Simulation summary

At the DFT (r2SCAN) level, YBiOS2 (Ima2) shows an average ε_∞ of 8.311 and a direction-averaged n(0) of 2.883.